[ωB97X-D3(BJ)] gaseous ScCl3(thf), name: trichloro(tetrahydrofuran)scandium: smallest scandium–chlorine internuclear separation (central atom to ligand) = 2.298 Å, maximum centre-to-ligand Sc–Cl distance = 2.309 Å, scandium–oxygen distance = 2.103 Å, narrowest Cl–Sc–Cl angle = 116 °, maximum Cl–Sc–Cl valence angle = 120 °, narrowest Cl–Sc–O angle = 96 °